DFT results

Within r2SCAN+U, Mn3Fe(PO4)4 (Pm) is found to have a hydrostatic pressure coefficient of the energy gap of -2.5 meV/GPa, a calculated volumetric deformation potential of the energy gap of 0.13 eV, a calculated change in the smallest direct energy gap per unit volumetric strain of 0.13 eV, a log-log slope of magnetic moment versus volume of 0.14 and a bulk modulus B of 54.6 GPa.
Within r2SCAN+U, Y4MgCr3O12 (P-1) is found to have a hydrostatic pressure coefficient of the energy gap of -11.9 meV/GPa, a calculated volumetric deformation potential of the energy gap of 2.28 eV, a calculated change in the smallest direct energy gap per unit volumetric strain of 2.33 eV, a log-log slope of magnetic moment versus volume of 0.26 and a bulk modulus B of 192 GPa.
BaSiF6 (Fm-3m) was studied in r2SCAN, where its hydrostatic pressure coefficient of the energy gap equals 73.9 meV/GPa, its calculated volumetric deformation potential of the energy gap equals -3.57 eV, its calculated change in the smallest direct energy gap per unit volumetric strain equals -3.57 eV and its bulk modulus B equals 48.3 GPa.
Within r2SCAN, RbAlF4 (P4/mbm) is found to have a hydrostatic pressure coefficient of the energy gap of 114 meV/GPa, a calculated volumetric deformation potential of the energy gap of -5.90 eV, a calculated change in the smallest direct energy gap per unit volumetric strain of -6.47 eV and a bulk modulus B of 51.6 GPa.
Within r2SCAN, Ag2BeSnS4 (I-42m) is found to have a hydrostatic pressure coefficient of the energy gap of 22.4 meV/GPa, a calculated volumetric deformation potential of the energy gap of -1.49 eV, a calculated change in the smallest direct energy gap per unit volumetric strain of -1.49 eV and a bulk modulus B of 66.2 GPa.
Within r2SCAN, KBiCu2S3 (P-1) is found to have a hydrostatic pressure coefficient of the energy gap of -14.7 meV/GPa, a calculated volumetric deformation potential of the energy gap of 0.50 eV, a calculated change in the smallest direct energy gap per unit volumetric strain of 0.50 eV and a bulk modulus B of 33.7 GPa.
Within r2SCAN, CaBiO2F (P21/m) is found to have a hydrostatic pressure coefficient of the energy gap of -68.9 meV/GPa, a calculated volumetric deformation potential of the energy gap of 2.83 eV, a calculated change in the smallest direct energy gap per unit volumetric strain of -0.44 eV and a bulk modulus B of 41.1 GPa.
Within r2SCAN, CaSnN2 (R-3m) is found to have a hydrostatic pressure coefficient of the energy gap of 55.4 meV/GPa, a calculated volumetric deformation potential of the energy gap of -8.76 eV, a calculated change in the smallest direct energy gap per unit volumetric strain of -8.76 eV and a bulk modulus B of 158 GPa.
C10H10Cl4MnN2 (C2/c) was studied in r2SCAN+rVV10, where its hydrostatic pressure coefficient of the energy gap equals -9.5 meV/GPa, its calculated volumetric deformation potential of the energy gap equals 0.24 eV, its calculated change in the smallest direct energy gap per unit volumetric strain equals 0.17 eV, its log-log slope of magnetic moment versus volume equals 0.03 and its bulk modulus B equals 24.9 GPa.
RbGdO2 (R-3m) was studied in r2SCAN, where its hydrostatic pressure coefficient of the energy gap equals -5.8 meV/GPa, its calculated volumetric deformation potential of the energy gap equals 0.47 eV, its calculated change in the smallest direct energy gap per unit volumetric strain equals 0.52 eV, its log-log slope of magnetic moment versus volume equals 0.01 and its bulk modulus B equals 82.4 GPa.
Within r2SCAN+U, BaNi3(CO3)4 (R32) is found to have a hydrostatic pressure coefficient of the energy gap of 33.4 meV/GPa, a calculated volumetric deformation potential of the energy gap of -3.63 eV, a calculated change in the smallest direct energy gap per unit volumetric strain of -3.77 eV, a log-log slope of magnetic moment versus volume of 0.00 and a bulk modulus B of 109 GPa.
Within r2SCAN+U, AgCuFeF6 (C2/c) is found to have a hydrostatic pressure coefficient of the energy gap of -68.8 meV/GPa, a calculated volumetric deformation potential of the energy gap of 2.87 eV, a calculated change in the smallest direct energy gap per unit volumetric strain of 2.84 eV, a log-log slope of magnetic moment versus volume of 0.05 and a bulk modulus B of 41.8 GPa.
HfVO4F (C2/m) was studied in r2SCAN, where its hydrostatic pressure coefficient of the energy gap equals 12.0 meV/GPa, its calculated volumetric deformation potential of the energy gap equals -1.60 eV and its bulk modulus B equals 133 GPa.
LaPO4 (Cmcm) was studied in r2SCAN, where its hydrostatic pressure coefficient of the energy gap equals 65.3 meV/GPa, its calculated volumetric deformation potential of the energy gap equals -6.76 eV, its calculated change in the smallest direct energy gap per unit volumetric strain equals -6.71 eV and its bulk modulus B equals 104 GPa. Experiment gives LaPO4 (monazite, P21/c) a bulk modulus of 99 GPa.
Within r2SCAN+U, Mg14ZnNiO16 (Pmmm) is found to have a hydrostatic pressure coefficient of the energy gap of 6.5 meV/GPa, a calculated volumetric deformation potential of the energy gap of -1.11 eV, a log-log slope of magnetic moment versus volume of 0.02 and a bulk modulus B of 171 GPa.
Within r2SCAN+U, Ba2BiFeO6 (Fm-3m) is found to have a hydrostatic pressure coefficient of the energy gap of 25.5 meV/GPa, a calculated volumetric deformation potential of the energy gap of -3.60 eV, a calculated change in the smallest direct energy gap per unit volumetric strain of -3.60 eV, a log-log slope of magnetic moment versus volume of 0.02 and a bulk modulus B of 141 GPa.
Within r2SCAN+rVV10, ordered Cd0.5Zn0.5Se (P-4m2) is found to have a hydrostatic pressure coefficient of the energy gap of 48.2 meV/GPa, a calculated volumetric deformation potential of the energy gap of -2.91 eV, a calculated change in the smallest direct energy gap per unit volumetric strain of -2.91 eV and a bulk modulus B of 60.4 GPa.
Within r2SCAN+rVV10, C12H14CuN4O4 (Fdd2) is found to have a hydrostatic pressure coefficient of the energy gap of 3.2 meV/GPa, a calculated volumetric deformation potential of the energy gap of -0.04 eV, a calculated change in the smallest direct energy gap per unit volumetric strain of -0.11 eV and a bulk modulus B of 11.5 GPa.
Within r2SCAN+rVV10, SrLa2Se4 (I-42d) is found to have a hydrostatic pressure coefficient of the energy gap of -20.0 meV/GPa, a calculated volumetric deformation potential of the energy gap of 1.23 eV, a calculated change in the smallest direct energy gap per unit volumetric strain of 1.23 eV and a bulk modulus B of 61.5 GPa.
ordered Ba0.5Ca0.5Te (R-3m) was studied in r2SCAN+rVV10, where its hydrostatic pressure coefficient of the energy gap equals -67.3 meV/GPa, its calculated volumetric deformation potential of the energy gap equals 2.46 eV, its calculated change in the smallest direct energy gap per unit volumetric strain equals 1.80 eV and its bulk modulus B equals 36.6 GPa.
Within r2SCAN+rVV10, K4TlCl5 (I4/m) is found to have a hydrostatic pressure coefficient of the energy gap of -55.6 meV/GPa, a calculated volumetric deformation potential of the energy gap of 1.21 eV, a calculated change in the smallest direct energy gap per unit volumetric strain of 1.19 eV and a bulk modulus B of 21.7 GPa.
Within r2SCAN, hexagonal InGaO3 (P63/mmc) is found to have a hydrostatic pressure coefficient of the energy gap of 40.3 meV/GPa, a calculated volumetric deformation potential of the energy gap of -7.97 eV, a calculated change in the smallest direct energy gap per unit volumetric strain of -8.63 eV and a bulk modulus B of 198 GPa.
Within r2SCAN+U, LiFeSiO4 (Pc) is found to have a hydrostatic pressure coefficient of the energy gap of 20.9 meV/GPa, a calculated volumetric deformation potential of the energy gap of -1.22 eV, a calculated change in the smallest direct energy gap per unit volumetric strain of -1.29 eV, a log-log slope of magnetic moment versus volume of 0.02 and a bulk modulus B of 58.2 GPa.
Within r2SCAN+U+rVV10, MoI3 (P63/mcm) is found to have a hydrostatic pressure coefficient of the energy gap of -122 meV/GPa, a calculated volumetric deformation potential of the energy gap of 1.48 eV, a calculated change in the smallest direct energy gap per unit volumetric strain of 0.97 eV, a log-log slope of magnetic moment versus volume of 0.13 and a bulk modulus B of 12.2 GPa.